compound & case & functional & remark & reaction energy (final less initial state) [eV] \\
\hline
As dangling bond (back-bonded to two Ga and one In) near the Al2O3/In0.5Ga0.5As(110) interface & 1.1 Å into the In0.5Ga0.5As from interface 2, the lower (110) face of In0.5Ga0.5As against Al2O3, total charge 0, reaction: As-H → bare As + H on a nearby anion & r²SCAN & one path at one site in one model; an end point may not be fully relaxed; the path dips below its start; not checked against measurements & 0.17 \\
a regular Si-O bond near the interface of SiO2 on the polar faces of 4H-SiC (model 3) & 0.2 Å into the amorphous SiO2 from interface 1, the Si face, (0001), of 4H-SiC against SiO2, total charge 0, reaction: Si-O + H2O → Si-OH + H-O & r²SCAN & one path at one site in one model; not checked against measurements & -0.20 \\
near-interface Hf-O bond (regular, non-defective) in the HfO2/Ge(001) stack & 1.8 Å into the amorphous HfO2 from interface 1, the upper (001) face of Ge against HfO2, total charge 0, reaction: among the atoms of Hf-O + H2O, a step that breaks Ge-Ge, O-Hf, O-Hf, Hf-O and O-H and forms Ge-O, Hf-O, Hf-O and O-H & r2SCAN+rVV10 & one path at one site in one model; an end point may not be fully relaxed; the path dips below its start; not checked against measurements & -0.86 \\
dangling bond on a Si atom bound to one other Si and two O atoms in the vicinity of the SiO2 interface on (110) Si0.75Ge0.25 pseudomorphic to Si & 1.4 Å into the amorphous SiO2 from interface 1, total charge 0, reaction: Si-Cl + H2O → Si-OH + HCl & HSE & one path at one site in one model; not checked against measurements & 0.00 \\